YAl2N3 (space group No. 36), +2% axial strain along [010] at fixed cross-section by GGA-PBEsol -> electron effective mass m* 0.59 m_e
Ga3B2P3Sb2 (space group No. 160), at a pressure of 4 GPa by GGA-PBE -> DOS within ~0.2 eV of E_F 0.117 states/eV per atom